compound  symmetry  case  theory  remark  result
W3Nb2  C2/m  -  PET-MAD-S 1.6 (machine-learned potential)  -  lowest optical phonon at the zone centre (negative if imaginary) 108.1 cm⁻¹
WCr3O8  Cmmm, #65  under biaxial strain of -1.6% in the (001) plane  DFT (PBEsol)  -  lattice constant a 6.231 Å; lattice constant b 6.365 Å; lattice constant c 5.929 Å; density 6.607 g/cm³; mean distance to the nearest neighbour 1.903 Å; shortest distance from Cr to its first shell of neighbours 1.881 Å
CsLiH4SO5  Cm  -  r²SCAN+rVV10  -  mean electron mass 1.16 electron masses
Pb2SnTiO6  Fm-3m, #225  external pressure of 6 GPa  r2SCAN meta-GGA  -  mean electron mass 0.29 electron masses
ordered Hf0.25Ti0.75O2  Immm, #71  -  r2SCAN meta-GGA  doubtful  mean electron mass 1.10 electron masses
SnGeO4  P-421m  -  PBE+U  -  calculated smallest direct gap 0.750 eV
half-Heusler LuAuSn  -  -  MACE-MPA-0 (machine-learned potential)  -  shear modulus (Hill average) 41.00 GPa; Young's modulus (Hill average) 107.5 GPa; elastic constant C11 141.3 GPa; elastic constant C12 71.54 GPa; elastic constant C44 45.68 GPa; Poisson's ratio (Hill average) 0.311
PbCdSe2  P3m1, #156  -  PET-OMAD-S (machine-learned potential)  -  lowest optical phonon at the zone centre (negative if imaginary) 13.82 cm⁻¹
V2NP  R-3m, #166  -  PET-OMat-S (machine-learned potential)  -  shear modulus (Hill average) 70.89 GPa; Young's modulus (Hill average) 191.3 GPa; elastic constant C11 282.3 GPa; elastic constant C12 146.7 GPa; elastic constant C13 185.6 GPa; elastic constant C33 320.7 GPa
BaSrZr2O6  P4/mmm, #123  -  PBE+SOC  -  calculated smallest direct gap 3.495 eV
ordered Sn0.25Ge0.125Si0.625  Pm, #6  -  r2SCAN meta-GGA  doubtful: it includes the strain energy of another functional's geometry  energy of formation 0.10 eV per atom
IrCo7  Fmmm, #69  -  PET-OMat-S (machine-learned potential)  -  shear modulus (Hill average) 94.07 GPa; Young's modulus (Hill average) 236.5 GPa; Poisson's ratio (Hill average) 0.257; longitudinal speed of sound in a polycrystal 5.113 km/s; transverse speed of sound in a polycrystal 2.925 km/s; elastic Debye temperature 429.7 K